DFT results

tetragonal cobalt palladium silicide Co2PdSi2 (P4/mbm, tetragonal) / MACE-MPA-0 (machine-learned potential) (remark: without LO-TO splitting) / highest zone-center phonon frequency 353 cm-1
tetragonal hafnium germanide Hf3Ge2 (P4/mbm, tetragonal), (001) in-plane biaxial strain of -2.4% / r2SCAN / strain normal to the (001) plane 1.927 %
monoclinic ordered SbGaS2.5Se0.5 (C2, monoclinic) / vdW-DF-cx / hole mass (harmonic mean over directions) 0.752 m_e
rhombohedral zinc lead telluride Zn4PbTe5 (R-3m, rhombohedral) / PET-OMat-S (machine-learned potential) / formation energy -0.21 eV/atom
CdMoF6 (R-3), on the lattice of ZnMoF6 / PBEsol / mean distance to the nearest neighbour 1.977 Å / mean distance from the Cd site to its 6 nearest neighbours 2.202 Å
orthorhombic C5H3At2N (Fmm2, orthorhombic) / rVV10 / mean electron effective mass 0.82 m_e
SnGeSe2 (Pm), -0.75% uniaxial strain along [010] / r²SCAN+rVV10 / hole mass (harmonic mean over directions) 0.339 m_e / energy relative to the unstrained cell 0.224 meV/atom / uniaxial stress, positive in tension -0.380 GPa
monoclinic C14H14Cl2N2O4Pt (C2/c, monoclinic) / rVV10 / calculated smallest direct gap 1.967 eV
Pt2Ni (P-3m1) / r²SCAN+rVV10 / net magnetic moment 0.58 μB/atom
hexagonal ordered Cs2.5K0.5Sb (P-6m2, hexagonal) / r2SCAN / density 3.653 g/cm³ / mean distance to the nearest neighbour 3.836 Å / lattice constant a 6.469 Å / lattice constant c 11.88 Å / mean distance from the Sb site to its 11 nearest neighbours 4.043 Å
orthorhombic Si4CSn3 (Pmm2, orthorhombic), (001) in-plane biaxial strain of +1% / TM / calculated band gap 0.00 eV
MoAu5 (P2/m), -0.8% biaxial strain in the (001) plane / PBEsol+DMFT / calculated band gap 0.00 eV